Calculated properties

Task: estimate the DD-PBE0 on HSE06 geometries result for the arsenic-beryllium pair (AsGa–BeGa) in zinc blende GaAs (charge 0, spin 1/2, about Cs symmetry, nucleus: As with 3 Ga at 2.46 to 2.47 Å and 1 As at 2.58 Å, with the most spin) (remark: the isotropic part lacks core polarization).
Answer: isotropic ⁷⁵As hyperfine coupling a 219 MHz and axial ⁷⁵As hyperfine coupling b (A∥ = a + 2b) 61.5 MHz